Crystal & Space group & Case & Method & Remark & Result \\
\hline
clean c-TaN(100) with a distorted structure & - & surface Ta atom (bonded to 5 N, and to F of the adsorbate; 0.5 Å below the adsorbate-free surface's top heavy atom; one of 4 alike) beside reacted SF4 (split into S (on Ta) and 4 × F (on Ta)), adsorbed at an areal density of 0.65/nm² & PBEsol ΔSCF on r²SCAN+rVV10 geometries & its lab check passed, but had no case like this; the thin slab distorts; the surface is metastable, as it has a lower form; the slab is probably too thin, so it may be 0.4 eV off; its calibration, in a metal, may not carry over; other products may be lower & core-level Ta 4f7/2 binding energy (from the Fermi level, calibrated to one measured line) 24.19 eV \\
GeO2/Ge(001) stack & - & Ge atom (bonded to 4 Ge at 2.43 to 2.46 Å; 2.8 Å from the defect's centre; 8.0 Å into the Ge from the interface) at interstitial H (charge -1; 7.8 Å into the Ge from the interface) in a stack & PBEsol ΔSCF on HSE06 geometries & atoms' shifts narrowly missed their lab check; one small model of the interface & core-level Ge 2p binding-energy shift (relative to the same atom without the defect) -0.33 eV; initial-state part of the Ge 2p shift (relative to the same atom without the defect) -0.29 eV; final-state (screening) part of the Ge 2p shift (relative to the same atom without the defect) -0.04 eV \\
zinc-blende ZnSe & F-43m & As on Se's site, charge -1 & GGA-PBEsol & - & distance from As to Zn (the 4 nearest Zn) 2.35 Å; stretching force constant between As and Zn (the 4 nearest Zn) 7.1 eV/Å² \\
hydroxylated monoclinic HfO2(-111), with 2.3 terminal OH and 2.3 bridging OH per nm² & - & band of the Hf-O stretch of O bonded to two Hf and Ru (the lower in wavenumber of 2 such; one mode per cell) at the reacting site after the step O-H* + RuCp2 → O-Ru(C5H5)* + CpH, 1.3 nm² cell & rev-vdW-DF2 & such values missed their lab check in r2SCAN+rVV10; the product may have lower forms; less sure, as it couples to atoms that were held & harmonic wavenumber 499 cm-1 \\
amorphous Ga-Zn oxide (Ga:Zn = 1:2) & - & O atom (bonded to 4 Zn at 1.87 to 2.32 Å), defect-free, quenched sample 6 & r²SCAN with semicore states & such values missed their lab check; a learned potential made the glass & quadrupole coupling C_Q of ¹⁷O 3.85 MHz \\
Mo2C & Pbcn, no. 60 & O at a vacancy trap on the Mo sublattice, O with 5 Mo and 2 C neighbors & r2SCAN meta-GGA & - & shortest O-Mo distance 2.08 Å; shortest O-C distance 2.49 Å; distance of O from the nearest ideal Mo site (a vacated one) 2.05 Å \\
SiC & F-43m, no. 216 & O_C substitutional defect in the C core of a pure-edge Lomer dislocation, Burgers vector 1/2⟨110⟩, line along ⟨110⟩, glide plane (001), core structure: 5/7 ring, one defect per 12.3 Å of line & r2SCAN meta-GGA & the crystal between the cell's cores is strongly sheared & distance from O to its nearest atom (in the bulk, charge +2) 2.00 Å; Löwdin charge of O (in the bulk, charge +2) -0.68 e \\
MoSSe bilayer (SMoSe/SeMoS from the bottom) with AbA AbA registry & - & 2 GPa pressure applied perpendicular to the layers, first letter is the lowest site, anion sites in capitals & r²SCAN+rVV10 & not checked against measurements & energy (enthalpy) relative to AbA BcB stacking 126.13 meV per unit cell; interlayer spacing between the facing atomic planes 3.621 Å \\
bare Ru(0001) surface & - & band of the skeletal bend at C bonded to O, Ru and W (mixed with the skeletal bend at C bonded to O and W; skeletal bend at W bonded to four C and four Ru; the higher in wavenumber of 2 such; one mode per cell) at the reacting site after the step W(CO)5* → W(CO)4* + CO* (earlier: W(CO)6 dissociates at its bond to CO), 1.0 nm² supercell & rev-vdW-DF2 & not checked against measurements; the product may have lower forms & infrared intensity (per cell, field normal to the surface) 0.1 km/mol \\
amorphous ternary oxide containing indium and gallium in a mole ratio of 1 to 2 & - & Ga atom (bonded to 5 O; 3.93 Å from the defect) at an O vacancy holding one H (charge -1; as H on metal; the missing O was bonded to 3 In and 1 Ga; nearest metals Ga at 1.8 Å, In at 2.2 Å, In at 2.4 Å, In at 2.7 Å and Ga at 2.8 Å) & HSE06 on r²SCAN geometries & such values missed their lab check; a learned potential made the glass; metals trap two of the electrons, and in HSE06 such forms are almost never as stable as charge +1; includes a lasting rearrangement of the glass & quadrupole coupling C_Q of ⁷¹Ga -27.8 MHz \\
CuAl2 & I4/mcm, no. 140 & freestanding 0.75 nm thick membrane with (101) surface orientation, made, 12 atomic planes, both surfaces ending in Al 0.34 Å above the adjacent Cu plane as cut, ordered Cl overlayer adsorbed on the upper surface at a coverage of 4.3 atoms nm⁻² & r2SCAN meta-GGA & - & relaxed interlayer spacing (layers 1 and 2 from the top) 0.163 Å; relaxed interlayer spacing (layers 2 and 3 from the top) 0.500 Å; relaxed interlayer spacing (layers 3 and 4 from the top) 1.082 Å \\
clean (001) face of TiSi2 in the C54 structure & - & O atom (bonded to S, and to Si and Ti of the surface) of intact adsorbed SO2, adsorbed at an areal density of 0.64/nm² & RPBE ΔSCF on r²SCAN+rVV10 geometries & not checked against measurements; the thin slab distorts; the surface is metastable, as it has a lower form; at best metastable, as a reacted form is lower & core-level O 1s binding-energy shift (relative to O bonded to S in gaseous SO2, after adding the adsorbate-free surface's work function) -4.16 eV \\
a-In–Ga–Zn–O with cation ratio In:Ga:Zn = 10:1:1 & - & In atom (neighbours O at 2.11, 2.17, 2.20 and 2.26 Å; H at 1.92 Å; nearest metal In at 3.16 Å; 1.92 Å from the defect) at interstitial H (charge -1; as H on metal; nearest metals In at 1.9 Å, In at 2.0 Å, Zn at 2.5 Å, In at 3.0 Å and In at 3.6 Å) & LAK ΔSCF on r²SCAN geometries & not checked against measurements; a learned potential made the glass; usually not the lowest form at this charge; without the cell's charged background, about 0.2 eV higher per unit of positive charge & core-level In 3d binding-energy shift (relative to its element's mean in the defect-free film) 0.26 eV \\
diamond cubic Si & Fd-3m, no. 227 & complex of Au on a lattice site and a Mn interstitial defect, charge 0, spin 2, about Cs symmetry, nucleus: Au with 4 Si at 2.33 to 2.47 Å and 1 Mn at 2.54 Å, part of the defect, 2.54 Å from the atom with the most spin & PBEsol on HSE06 geometries & transition-metal guests' couplings missed their lab check; sensitive to the k-mesh; rough, as it's sensitive to the k-mesh; the orbital term is left out, and may be large & isotropic ¹⁹⁷Au hyperfine coupling a 10.3 MHz; axial ¹⁹⁷Au hyperfine coupling b (A∥ = a + 2b) -2.18 MHz \\
gas-phase abstraction Rh(MeCp)(chd) + NH2 → Rh(cyclo[C(CH2)CHCHCHCH])(chd) + NH3 & - & chd: 1,3-cyclohexadiene & ωB97X-D3(BJ) & - & Hirshfeld charge on the Rh in the first product 0.33 e; N-H distance (new bond in the second product) 1.01 Å; N-H Mayer bond order (new bond in the second product) 1.00; Hirshfeld charge on the N in the second product -0.33 e \\
decomposition of surface-bound CH3CH2I to surface-bound CH3CHI and hydrogen adatom on Pt(111) & - & - & harmonic transition-state theory on RPBE//rev-vdW-DF2 & - & log10 of the forward rate constant in s⁻¹ (200 °C) 1.4; log10 of the forward rate constant in s⁻¹ (300 °C) 3.4; log10 of the forward rate constant in s⁻¹ (400 °C) 4.8; log10 of the backward rate constant in s⁻¹ (300 °C, per site at unit coverages) 3.3; log10 of the reaction probability per collision from the gas (300 °C) -11.9 \\